First-principles data

LAK on r2SCAN geometries predicts that an O atom (neighbours Ga at 1.85 Å (which has 4 O), Zn at 2.05 Å (4 O), Zn at 2.13 Å (5 O), In at 2.15 Å (5 O); 3.01 Å from the defect) at an O vacancy (charge 0; the missing O was bonded to 1 In, 1 Ga and 1 Zn; nearest metals Ga at 1.8 Å, In at 2.1 Å, Zn at 2.4 Å, Ga at 2.8 Å and Ga at 3.2 Å) in amorphous InGaZnO₄ (a-InGaZnO₄) (remark: such values missed their lab check; a learned potential made the glass; it may ionize in a larger cell) has a ¹⁷O NMR quadrupolar coupling parameter C_Q of -2.82 MHz and a quadrupolar asymmetry parameter ηQ of 0.27.